Computed values

Crystal, Space group, Case, Theory, Density of states within about 0.2 eV of the Fermi level [states/eV per atom], Spin polarisation near the Fermi level [%], Largest spin moment on one atom [μB]
Fe4CoGa5, P4/mmm, +2% biaxial strain in the (001) plane, BEEF-vdW, 0.976, -67.87, 0.851